2H-silicon (shear strain of +4.5% between the [1-100] and [0001] directions) was studied in GGA-PBEsol, where its energy relative to the unstrained cell equals 5.934 meV/atom and its shear stress equals 2.110 GPa. MgYAlGe2 (P3m1) was studied in vdW-DF3-opt1, where its energy of formation equals -0.55 eV/atom.